DFT results

We ran DFT-PBEsol on Ti₃InS₆(11-20) surface in R-3, No. 148 (8.7 Å thin film) and found that its computed E_gap is 0.00 eV.
When a neutral germanium vacancy defect in LaZnRhGe₂ in I-4m2, No. 119 (25-atom simulation cell) is calculated with DFT-r2SCAN, the density of states N(E) averaged over approximately EF ± 0.4 eV is 0.542 states/eV per atom.
When the (010) surface of Nb2Sn3 in Cmce (10.1 Å film) is calculated with WC, the work function Φ is 4.60 eV.
When Ni₄Zn(110) surface in I4/m, No. 87 (11.7 Å thin film) is calculated with DFT-HSE06 (remark: doubtful: the cells may be in different spin or electronic states, so their differences needn't come from the stated change), the work function Φ is 4.15 eV.